DFT results

Compound	Symmetry	System	Method	HSE06 band gap with 15% exact exchange [eV]
Ti7NbS24	Cm	share: 15	HSE06 with 15% exact exchange	0.00